Computed values

[HSE06] scheelite-type barium molybdate, +2.4% [100] uniaxial strain: calculated direct band gap = 5.549 eV [lab value: unstrained BaMoO4 (scheelite, I41/a): optical gap 4.5 eV (powder, ball-milled 5 h at 500 rpm, crystallite size 24 nm, UV-Vis absorption)]
[HSE06] HP-clinoenstatite magnesium metasilicate, biaxial ε∥ = -0.75%, (001) plane: calculated direct band gap = 6.828 eV, strain-induced change in total energy = 0.778 meV per atom, average of the two in-plane principal stresses (tension taken as positive) = -1.631 GPa [lab value: unstrained MgSiO3 (enstatite, Pbca): band gap 8.8 eV (300 K, normal-incidence specular reflectance)]
[optB86b-vdW] CaB2SiO6 [R-3]: V/N = 9 Å³ per atom
[PBEsol] BaPtP2 [P2/m]: V/N = 23 Å³ per atom
[SOGGA11] CuRhPt2Al4 [P4mm]: V/N = 14 Å³ per atom
[r2SCAN] hexagonal CuCNO [P63mc, #186]: ε∞ (isotropic average) = 3.813, n∞ (orientational average) = 1.953
[r2SCAN+SOC] trigonal SrZrCu2Zn2 [P-3m1, #164], at the lattice parameters of SrZrPt2Zn2: density of electronic states g(E) within roughly 0.2 eV on either side of the Fermi level = 0.670 states/eV per atom
[HSE12s+SOC] tetragonal Hf3Si2 [P4/mbm, #127], biaxial ε∥ = +0.5%, (001) plane: density of electronic states g(E) within roughly 0.2 eV on either side of the Fermi level = 0.531 states/eV per atom
[LDA] hexagonal Ti2Sn [P-62m, #189]: formation energy from the elements = -0.2 eV atom⁻¹
[HISS] tetragonal Fr2MnI2Cl4 [I4/mmm, #139] (remark: doubtful: the cell and its end members may not have kept one structure): excess enthalpy over a mechanical mixture of Fm-3m Fr2MnCl6 and Fm-3m Fr2MnI6 = -54.23 meV per atom
[r2SCAN] hexagonal TaRuAl [P-62m, #189]: density of electronic states g(E) within roughly 0.2 eV on either side of the Fermi level = 0.382 states/eV per atom
[r2SCAN0] tetragonal Na3LiSe2 [P-4m2, #115]: calculated E_gap = 4.3 eV
[HSE06] monoclinic CaZnIn [C2/m, #12]: calculated E_gap = 0.0 eV
[BEEF-vdW] tetragonal Ti2Pt [I4/mmm, #139]: density of electronic states g(E) within roughly 0.2 eV on either side of the Fermi level = 0.619 states/eV per atom, average Fermi velocity = 4.520 10⁵ m/s, isotropic shear modulus μ (Hill approximation) = 74.47 GPa, Hill Young's modulus EH = 192.9 GPa, C11 = 238.3 GPa, C12 = 120.8 GPa
[r2SCAN] monoclinic Cu2MgSiSeSTe2 [Cm, #8]: V/N = 24 Å³ per atom
[PBEsol+U] Li2ZnGeSe4 [I-42m]: calculated direct band gap = 1.240 eV [lab value: Li2ZnGeSe4 (monoclinic, Pc): band gap 1.86 eV]
[HSE06] tetragonal Mg3Sc4Zr [P4/mmm, #123] (remark: doubtful: it includes the strain energy of another functional's geometry): formation energy from the elements = 0.0 eV atom⁻¹
[PBEsol] tetragonal LiCd2GaTe4 [I-42m, #121] (remark: doubtful): static relative permittivity = 11
[rev-vdW-DF2] monoclinic CrAsS4 [C2/m, #12] (remark: doubtful: it includes the strain energy of another functional's geometry): formation energy from the elements = -0.4 eV atom⁻¹
[HSE06] orthorhombic KNa2P [Pmmn, #59] (remark: without LO-TO splitting): maximum zone-center phonon frequency (no LO-TO splitting) = 234 cm-1
[r2SCAN] orthorhombic Mg2AsN3 [Cmc21, #36]: hole effective mass mh* harmonically averaged over directions = 1.310 m0, isotropic shear modulus μ (Hill approximation) = 77.74 GPa, Hill Young's modulus EH = 197.8 GPa, highest Γ-point phonon frequency of the simulation cell = 848.5 cm-1, Poisson's ratio (Hill) = 0.273, polycrystalline longitudinal sound velocity = 8.059 km/s
[PBEsol] triclinic LuIn2AuO6 [P-1, #2]: electron effective mass m* = 0.97 m0
[HISS+SOC] trigonal La2SSeH2 [P-3m1, #164]: calculated direct band gap = 3.401 eV
[r2SCAN] ZrHf2Mo [P4/mmm], on the lattice of ZrTi2Mo: nearest-neighbor distance averaged over all atoms = 2.811 Å, mean Hf-site bond distance (CN = 13) = 2.996 Å
[MACE-MPA-0 (machine-learned potential)] Ti6CdCu2 [Fmmm]: formation energy from the elements = -0.1 eV atom⁻¹
[PBEsol] monoclinic Al2Cu [C2/m, #12]: electron-phonon interaction constant lambda = 0.364, average distance an electron travels between collisions at room temperature = 14.18 nm
[vdW-DF-C09] rhombohedral potassium hexafluoroosmate(V) [R-3m, #166]: formation energy from the elements = -2.3 eV atom⁻¹
[PBEsol] hexagonal SiSn [P63mc, #186], (0001)-plane biaxial strain: -1.5%, cell clamped out of plane: calculated direct band gap = 0.502 eV
[PBE0] LiNbRhTl [F-43m]: calculated E_gap = 2.0 eV
[PBEsol] orthorhombic HfSn2GeO8 [Cmmm, #65]: polycrystalline transverse sound velocity = 3.689 km/s, Debye temperature derived from elastic moduli = 542.2 K
[HSE06] trigonal AlSiCN [P3m1, #156], biaxial ε∥ = -3%, (11-20) plane: calculated direct band gap = 5.622 eV
[WC] GaAl3As3Sb [Cm], -1% biaxial strain in the (100) plane: calculated direct band gap = 1.014 eV